DFT results

Q: What does PBE give for RbYCuN2 (P-4m2)?
A: The calculated band gap is 0.0 eV.